Simulation summary

We ran r2SCAN+rVV10 on the reaction [C4H7O2]* + HfCp(NMe2)3 → NMe2* + [C4H7O2]Hf(C5H5)(NMe2)2 (HfCp(NMe2)3 = (cyclopentadienyl)tris(dimethylamido)hafnium) at a full inhibitor layer of butanoic acid (bound by nPrCOOH + OH* → C4H7O2* + H2O; 3.4 per nm²), less one molecule per cell, on OH-terminated amorphous SiO2 (4.1 OH nm⁻²) (1.45 nm² supercell) (remark: not checked against measurements; a higher saddle may lie on the way; an unconfirmed saddle; one patch of a glass that a learned potential made; the slab has a lower form) and found that its transition-state energy relative to the separated reactants is 0.47 eV and its activation barrier from the adsorbed state is 1.68 eV.

We ran PW6B95-D3(BJ)//ωB97X-D3(BJ) on the gas-phase abstraction Ru(PhEt)(chd) + OH → Ru(cyclo[CH2CHCHCHCHCH])(PhEt) + H2O (PhEt: ethylbenzene, chd: 1,3-cyclohexadiene) (remark: the same calculation in ωB97M-V missed its lab check on transition metals' reaction enthalpies) and found that its enthalpy of reaction at 298 K is -138.8 kJ/mol.

We ran DFT (PBEsol) on D022 Al3Nb (relaxed using the r2SCAN functional) and found that its mean Fermi velocity v_F is 4.11 ×10⁵ m/s.

When the reaction Mo(cht)(CO)3 → Mo(cht)(CO)2* + CO* (Mo(cht)(CO)3 = tricarbonyl(cycloheptatriene)molybdenum) at a full inhibitor layer of acetylacetone (enol) (bound by Hacac → C5H7O2* + ½ H2; 3.3 per nm²), less one molecule per cell, on clean Mo(110) surface (1.54 nm² surface unit cell, gas-phase pressure of 10 Pa) is calculated with transition-state theory on optB88-vdW//r2SCAN+rVV10 (remark: not checked against measurements; a higher saddle may lie on the way; no saddle was found; the products lie above the transition state; with estimated vibrations), the lg(r_f / s⁻¹) per site, reverse reaction excluded, T = 250 °C is 4.1.